Crystal & Symmetry & System & Functional & Remark & Calculated band-gap energy [eV] & observed \\
\hline
Ti$_{2}$W$_{2}$SSe$_{7}$ & P3m1, #156 & - & GFN1-xTB (tight binding) & doubtful: it relaxed to a cell whose proportions differ from the given one's by over 8% & 0.00 & - \\
TiNi$_{5}$Cu$_{2}$ & I4/mmm, #139 & - & HSE06 hybrid DFT & - & 0.00 & - \\
AgIn$_{3}$As$_{2}$S$_{2}$ & P$\bar{4}$m2, #115 & - & r2SCAN meta-GGA & - & 0.18 & - \\
Cs$_{2}$AlF$_{6}$ & P$\bar{3}$m1, #164 & P = 15 GPa & BEEF-vdW & - & 0.00 & - \\
γ-TeO$_{2}$ & P2$_{1}$2$_{1}$2$_{1}$, #19 & - & HSE06 hybrid DFT & - & 4.25 & TeO2 (P41212): optical gap 3.5 eV \\
CsSiS$_{3}$ & P$\bar{1}$, #2 & - & PBE0 & - & 4.07 & - \\
CdHg$_{3}$MgSe$_{5}$ & Imm2, #44 & - & HSE06 hybrid DFT & - & 0.77 & - \\
InScN$_{2}$ & Pmc2$_{1}$, #26 & - & DFT-LDA & - & 1.67 & - \\
In3Ga2Sb5 & C2 & - & DFT-LDA & - & 0.00 & - \\
Fe5CoNi2 & I4/mmm & -1% biaxial strain in the (001) plane & PBEsol+DMFT & - & 0.00 & - \\
CBr4 & C2/c & - & B3LYP & - & 4.33 & - \\
YV$_{2}$Ru$_{3}$ & P4/mmm, #123 & same cell size and shape as YNb$_{2}$Ru$_{3}$ & MS-B86bl & - & 0.00 & - \\
C$_{2}$H$_{7}$ClN$_{4}$O$_{5}$ & P2$_{1}$/c, #14 & - & optB88-vdW & - & 4.98 & - \\
Y2S2Se & Immm & - & HSE03 & - & 2.58 & - \\
Ag$_{9}$Cu$_{3}$Sn$_{4}$ & Pm, #6 & biaxially strained by -4.5% in the (010) plane & r2SCAN meta-GGA & - & 0.00 & - \\
CrCoPt$_{2}$ & P4/mmm, #123 & biaxially strained by +4.5% in the (001) plane & GGA-PBEsol & doubtful & 0.00 & - \\